Simulation summary

Calculations on a neutral Ga vacancy (site 2 of 2) in defect chalcopyrite HgGa2Se4 in I-4 (35-atom cell) with r2SCAN+D3(BJ) yield a net spin magnetisation per cell of 1 Bohr magnetons and a highest spin magnetic moment among all atomic sites of 0.138 Bohr magnetons. Calculations on a neutral O interstitial in Na3OCl in Pm-3m (40-atom cell) with PBEsol yield a net spin magnetisation per cell of 1.999 Bohr magnetons and a highest spin magnetic moment among all atomic sites of 0.856 Bohr magnetons. With PBEsol, we obtain for hydrogen on the oxygen site (next to 1 Mo) in ordered W0.5Mo0.5O3 in P4mm, #99 (1 of 24 replaced) (remark: doubtful) a net spin magnetisation per cell of 0.474 Bohr magnetons and a highest spin magnetic moment among all atomic sites of 0.093 Bohr magnetons. With PBEsol, we obtain for nitrogen on the oxygen site (site 2 of 3) in beta-MgO4S (x_N = 3.12%) a net spin magnetisation per cell of 1 Bohr magnetons and a highest spin magnetic moment among all atomic sites of 0.502 Bohr magnetons. Calculations on P substituting for O (next to 3 Mg and 3 Zn) in Mg3ZnO4 in P21/m (1 in 16) with vdW-DF-C09 (remark: doubtful) yield a net spin magnetisation per cell of 0.250 Bohr magnetons and a highest spin magnetic moment among all atomic sites of 0.107 Bohr magnetons. With revPBE, we obtain for a neutral tungsten-site vacancy (site 1 of 2) in a sheet of MoS6W2 (27-atom supercell) (remark: doubtful: the moment doesn't fit the electron count, so bands are partly filled on this k-mesh) a net spin magnetisation per cell of 1.781 Bohr magnetons and a highest spin magnetic moment among all atomic sites of 0.219 Bohr magnetons. With PBE+D3, we obtain for Al substituting for Si in SiGe2N4 in P21/m (1 in 4) (remark: doubtful: the moment doesn't fit the electron count, so bands are partly filled on this k-mesh) a net spin magnetisation per cell of 0.778 Bohr magnetons and a highest spin magnetic moment among all atomic sites of 0.194 Bohr magnetons. With LDA, we obtain for tellurium on the chlorine site in SiS2-type BeCl2 (x_Te = 12.5%) a net spin magnetisation per cell of 1 Bohr magnetons and a highest spin magnetic moment among all atomic sites of 0.369 Bohr magnetons. With PBE, we obtain for magnesium on the sodium site in LaNaO2 in I4_1/amd, #141 (1 of 8 replaced) (remark: doubtful) a net spin magnetisation per cell of 0.111 Bohr magnetons and a highest spin magnetic moment among all atomic sites of 0.013 Bohr magnetons. With PBEsol, we obtain for Ga substituting for Be in BeO in P42/mnm (1 in 16) a net spin magnetisation per cell of 0.968 Bohr magnetons and a highest spin magnetic moment among all atomic sites of 0.300 Bohr magnetons. Calculations on a neutral aluminum-site vacancy (site 3 of 3) in ordered Ga0.5Al1.5O3 in R3, #146 (40-atom supercell) with revTPSS yield a net spin magnetisation per cell of 3 Bohr magnetons and a highest spin magnetic moment among all atomic sites of 0.365 Bohr magnetons. Calculations on a neutral zinc-site vacancy (site 3 of 4) in CdO3Zn2 in P3m1, #156 (36-atom supercell) with PBEsol (remark: doubtful: the moment doesn't fit the electron count, so bands are partly filled on this k-mesh) yield a net spin magnetisation per cell of 1.758 Bohr magnetons and a highest spin magnetic moment among all atomic sites of 0.273 Bohr magnetons.